Task: estimate the r²SCAN result for orthorhombic NiPdTa (Cmcm, No. 63).
Answer: absolute value of the nuclear quadrupole coupling constant of nickel 7.58 MHz, highest Ni NQR frequency 3.84 MHz, EFG tensor eigenvalue Vzz for Pd -4.44 ×10²¹ V/m², EFG asymmetry parameter η at the Pd site 0.11, absolute value of the nuclear quadrupole coupling constant of palladium 70.9 MHz and highest Pd NQR frequency 21.2 MHz

Q: What does r2SCAN+rVV10 give for rhombohedral I6InRb2Sb (R3, No. 146)?
A: The absolute value of the nuclear quadrupole coupling constant of antimony is 2.26 MHz and the highest Sb NQR frequency is 0.679 MHz.